Within hybrid DFT (HSE06), a film, in (101) orientation, of CaCu4Zn2 (thickness t ≈ 8 Å (ordered-cell indices), Mn substitution at the outermost Cu sites) is found to have a calculated band gap of 0.00 eV. A neutral vacancy on the zinc sublattice (VZn) (site 1 of 2) in Zn3Al [I4/mmm, tetragonal] (32-site supercell, μ_Zn at the Zn-rich limit) was studied in SevenNet-l3i5 (machine-learned potential), where its defect formation energy equals 0.18 eV. the Ru4RhAl5 (101) surface [P4/m, tetragonal] (10.8 Å thick film) was studied in hybrid DFT (HSE06) (remark: doubtful: it includes the strain energy of another functional's geometry), where its surface energy equals 2.79 J/m². Within vdW-DF, the YNiZn3 (010) surface [P21/m, monoclinic] (8.0 Å thick film) is found to have a work function of 3.01 eV. Within SCAN, Li2CdSiTe2Se2 [C2, monoclinic] is found to have a volume of 26.8 Å³ per atom. the RbLiGeF6 (11-20) surface [P312, trigonal] (10.4 Å thick film) was studied in SevenNet-l3i5 (machine-learned potential), where its surface energy equals 0.58 J/m². Within DFT (PBEsol), rhodium on the strontium site (Rh_Sr) (10-fold site) in Sr3V2O8 [R-3m, rhombohedral] (sublattice concentration 1/6) is found to have a calculated gap between filled and empty levels of 0.219 eV. A film, in (110) orientation, of LaCu2 (ca. 13 Å thick, outermost copper exchanged for silver) was studied in BEEF-vdW, where its work function equals 3.64 eV. Selenium on the sulfur site (SeS) in a sheet of NbS2H (sublattice concentration 1/18) was studied in hybrid DFT (HSE06) (remark: doubtful), where its electron affinity equals 4.00 eV. Within DFT (r2SCAN), La4GaSn3 [Pmm2, orthorhombic] is found to have a density of states within about 0.4 eV of the Fermi level of 0.777 states/eV per atom. Within hybrid DFT (HSE06), the (110) surface of Fe5Pt2PdNi2 [Pmmm] (6.4 Å film) is found to have a work function of 4.55 eV. Within MACE-MPA-0 (machine-learned potential), a neutral hydrogen interstitial defect (H_i) in K2PtCl6-type Rb2ZrCl6 (pure-element reservoirs, 36-atom supercell) is found to have a defect formation energy of 1.19 eV. A neutral vacancy on the phosphorus sublattice (VP) (next to 3 Al and 1 Ga) in ordered Ga0.125Al0.875P [P-42m, tetragonal] (64-atom simulation cell) was studied in hybrid DFT (HSE06), where its calculated widest gap near the Fermi level equals 1.412 eV, its calculated gap between filled and empty levels equals 0.620 eV, its net spin moment of the cell equals 1 μB and its largest spin moment on one atom equals 0.196 μB. the HfCuGe2 (101) surface [P4/nmm, tetragonal] (6.9 Å thick film) was studied in PET-OMat-S (machine-learned potential), where its surface energy equals 1.40 J/m². Within HSE06+D3, a two-dimensional (2D) nanosheet of BaSe2O5 [C2/c, monoclinic] (2-layer stack) is found to have a calculated band gap of 4.70 eV. Within optB88-vdW, ordered Cd0.25Mg0.625Zn0.125Te [Amm2, orthorhombic] is found to have a mean electron mass of 0.14 electron masses. A neutral vacancy on the oxygen sublattice (VO) in YSiO [R-3m, rhombohedral] (24-atom simulation cell) was studied in DD-RSH-CAM, where its calculated gap between filled and empty levels equals 0.712 eV. Manganese on the indium site (MnIn) (site 2 of 2) in In2Te5 [P1, triclinic] (sublattice concentration 1/8) was studied in r2SCAN+rVV10 (remark: doubtful: it includes the strain energy of another functional's geometry), where its substitution energy equals 0.41 eV. Within DFT (PBEsol), a neutral vacancy on the hydrogen sublattice (VH) (site 1 of 2) in beta-RbSiH3 (30-atom simulation cell) is found to have a net spin moment of the cell of 1 μB and a largest spin moment on one atom of 0.082 μB. Within DFT (PBEsol), neutral manganese on the titanium site (MnTi) (8-fold site) in Ti3MnPd4 [P4/mmm, tetragonal] (32-atom simulation cell) is found to have a mean outward shift of the defect site's first shell of neighbours of 0.012 Å and a largest shift of a host atom of 0.012 Å. LaAuAl [Imm2, orthorhombic] was studied in DFT (r2SCAN), where its volume equals 23.7 Å³ per atom. the AgAlO2 (110) surface [I-42d, tetragonal] (8.7 Å thick film) was studied in BLYP, where its electron affinity equals 4.49 eV. Nickel on the platinum site (NiPt) (4-fold site) in Ba2Pt3CuGe4 [C222, orthorhombic] (sublattice concentration 1/9) was studied in hybrid DFT (HSE06), where its substitution energy equals 1.13 eV. Within DFT (PBEsol), sulfur on the arsenic site (SAs) (next to 2 Al and 2 Ga) in ordered Ga0.75Al0.25As [P-4m2, tetragonal] (sublattice concentration 1/16) (remark: doubtful) is found to have a substitution energy of 0.03 eV. the ordered PdIn0.5Ga0.5 (110) surface [P4/mmm, tetragonal] (4.3 Å thick film) was studied in DFT (PBEsol), where its density of states within about 0.2 eV of the Fermi level equals 0.466 states/eV per atom. Within hybrid DFT (HSE06), Se substituting for As (site 2 of 4) in BaIn2As2 [P2/m] (6.25% Se) is found to have a calculated widest gap near the Fermi level of 0.478 eV and a calculated gap between filled and empty levels of 0.000 eV. the inverse Heusler Mn2FeGa (110) surface [F-43m, cubic] (4.0 Å thick film) was studied in DFT-LDA, where its work function equals 4.47 eV. La3AgO6 [P2/m, monoclinic] was studied in MACE-MPA-0 (machine-learned potential), where its volume equals 15.9 Å³ per atom. the NbMnCoGa (110) surface [F-43m, cubic] (10.4 Å thick film) was studied in DFT (r2SCAN) (remark: doubtful: it includes the strain energy of another functional's geometry), where its surface energy equals 1.94 J/m². The (010) surface of MnFe3Co2 [Cmmm] (17.9 Å film) was studied in vdW-DF-cx, where its work function equals 4.99 eV. Within MS-B86bl, the TaNbC (11-20) surface [P3m1, trigonal] (6.2 Å thick film) is found to have a density of states within about 0.2 eV of the Fermi level of 0.879 states/eV per atom. Tin on the gallium site (SnGa) (site 2 of 3) in Mg2CuGa8 [Cmmm, orthorhombic] (sublattice concentration 1/24) was studied in hybrid DFT (HSE06), where its substitution energy equals 0.28 eV.